Within r2SCAN+rVV10, C₂₆H₂₄Cd₂N₆O₁₄ in P1̄ is found to have a ΔEf of -0.38 eV per atom.

Within r²SCAN, Ca3Al11 in Immm is found to have a ΔEf of -0.22 eV per atom.

Within r²SCAN, Nb₄O₃Zr₉ in P6₃/mmc is found to have a ΔEf of -1.14 eV per atom.

CaSb in P6₃/mmc was studied in r2SCAN+rVV10, where its ΔEf equals -1.09 eV per atom.

Within r²SCAN, In₇K₂Sr in Cmcm is found to have a ΔEf of -0.38 eV per atom.

Within r²SCAN, Ca₈CuIn₂ in C2/m is found to have a ΔEf of -0.26 eV per atom.

Ba3GaSb3 in Pnma was studied in r2SCAN+rVV10, where its ΔEf equals -1.07 eV per atom.

Within r²SCAN, Al₄LaMg₈ in I4/mmm is found to have a ΔEf of -0.12 eV per atom.

Within r²SCAN, Li₄O₆PbTi in C2 is found to have a ΔEf of -2.18 eV per atom.

Within r2SCAN+rVV10, Ge₂Rb₂Se₅ in C2/c is found to have a ΔEf of -0.81 eV per atom.

AcCl₆Cs₂K in P2₁/c was studied in r2SCAN+rVV10, where its ΔEf equals -2.56 eV per atom.

Within r2SCAN+rVV10, Br₁₂Cu₅Pu in C2/m is found to have a ΔEf of -0.72 eV per atom.

Within r²SCAN, AuB₂Y₂ in Cmmm is found to have a ΔEf of -0.66 eV per atom.

Li₃PaTe₆Y₂ in C2/m was studied in r2SCAN+rVV10, where its ΔEf equals -1.35 eV per atom.

Within r²SCAN, SrMg3Ag9 in C2/m is found to have a ΔEf of -0.12 eV per atom.

F₁₁Fe₂Pa in Ibam was studied in r2SCAN+U, where its ΔEf equals -3.15 eV per atom.